Calculations on La8SnBi3Te4 [R-3m] with r2SCAN+rVV10 yield a states at the Fermi level of 0.43 per eV per atom.
Calculations on Ca2Sn2Se5 [Cmc2_1] with r2SCAN+rVV10 yield a theoretical band gap of 0.13 eV.
With r²SCAN, we obtain for KSr3IrO6 [R-3c] a quadrupole coupling size (Sr) of 70.4 MHz, a highest NQR line (Sr) of 11.7 MHz, a field gradient Vzz (O) of 8.94 ×10²¹ V/m², a field gradient's asymmetry (O) of 0.50, a quadrupole coupling size (O) of 5.54 MHz and a highest NQR line (O) of 1.59 MHz.
With r2SCAN+U, we obtain for Fe2Ti3Nb(PO4)6 [P1] an energy of formation of -2.64 eV/atom.
Calculations on ZnGa2SeS3 [P1] with r²SCAN yield a shear modulus of 30.7 GPa, a Young's modulus of 76.3 GPa, a Poisson ratio of 0.24, a density of 4.14 g/cm³, a hydrostatic bulk modulus of 49.4 GPa and a universal anisotropy index of 0.93.
Calculations on Cu5Si [Cm] with r²SCAN yield an elastic constant (C46) of -0.1 GPa.
Calculations on La2Ni4CuGa3 [P-4m2] with r²SCAN yield a colour CIELAB (L*) of 82, a colour CIELAB (a*) of -2, a colour CIELAB (b*) of 9 and a colour CIELAB (C*) of 9.
Calculations on CsZnNpTe3 [Cmcm] with r2SCAN+rVV10 yield an electron mass (along a) of 0.17 m_e, an electron mass (along c) of 1.1 m_e and an electron mass (along b) of 4.1 m_e.